LDA run on hexagonal NbS2TaTe2 in P-6m2, neutral niobium vacancy, 24-atom host supercell, chemical potentials taken from the elemental phases finished: ΔEf = 1.93 eV
r2SCAN run on delta-H2Ti, neutral nitrogen at an interstitial site, hydrogen-rich, 48 atoms/cell (remark: doubtful: it includes the strain energy of another functional's geometry) finished: ΔEf = 0.32 eV